Simulation summary

Crystal, Space group, System, Theory, Remark, "Direct multiphonon-emission cross section for conduction-band electron capture at 300 K, q = +2 [cm²]"
4H-SiC, P63mc, "As on Si's site next to P on C's site, on the hexagonal site of C and the quasi-cubic site of Si, net spin 0 μB at charge +2 and 1 μB at charge +1, in a metastable form at charge +2", HISS + one-dimensional multiphonon theory with HSE06 coupling, "the same atoms are lower as another defect; one charge is never the lowest (negative U); the pair isn't bound at some charges; from an extrapolated curve; near or past the s-wave limit, so it only shows fast capture; such values missed their lab check badly, and real capture can be far faster", 4.7e-13